{"compound": "beta-quartz silicon(IV) oxide", "method": "r2SCAN", "remark": "doubtful: it includes the strain energy of another functional's geometry", "energy difference ΔE with respect to the P3221 phase [meV per atom]": 9.64}